First-principles data

| compound | case | method | remark | result |
|---|---|---|---|---|
| β-Si<sub>3</sub>N<sub>4</sub> | interstitial oxygen atom paired with an interstitial oxygen atom, N site (3 × Si, 1.73–1.74 Å), q = -2 | r²SCAN | - | 2-atom average of the N net atomic charge (Bader) at 3.0 Å from the defect center -2.28 e; 2-atom average of the N net atomic charge (Bader) at 3.1 Å from the defect center -2.29 e; Si Bader charge (one atom, 3.1 Å from the defect center) 3.09 e; N Bader charge (one atom, 3.4 Å from the defect center) -2.30 e; Si Bader charge (one atom, 3.6 Å from the defect center) 3.08 e; Si Bader charge (one atom, 4.5 Å from the defect center) 3.09 e |
| dried amorphous SiO<sub>2</sub> surface with strained, exposed Si and a free OH density of 1.4 nm⁻² | N atom (bonded to 2 C and Si) of intact adsorbed SiMe2(NMe2)2, at a coverage of 0.69/nm² | r²SCAN on r²SCAN+rVV10 geometries | one small patch, and a learned potential made the glass; the surface is metastable, as it has a lower form | N Bader charge (ground state) -1.56 e; Bader charge on N in the core-hole state, including the charge of the hole -1.34 e; gain in QTAIM electron population of the adsorbate due to the core hole (exaggerates the charge transfer) 0.07 |
| AlN(10-10) fully covered with Al-NH<sub>2</sub> and N-H groups (one NH<sub>2</sub> per top Al, one H per top N) | surface N atom (bonded to 2 H and Al; accepting 2 H bonds from N, donating an H bond to N; level with the surface's top heavy atom; one of 6 alike) | r²SCAN on r²SCAN+rVV10 geometries | - | N Bader charge (ground state) -1.61 e; Bader charge on N in the core-hole state, including the charge of the hole -1.40 e |